Simulation summary

[ωB97X-D3(BJ)] gaseous SnCl3(dmae), name: trichloro(2-dimethylaminoethoxo)tin: smallest Cl-Sn-N angle = 86 degrees, largest Cl-Sn-N angle = 168 degrees, smallest Cl-Sn-O angle = 93 degrees, largest Cl-Sn-O angle = 131 degrees, N-Sn-O angle = 77 degrees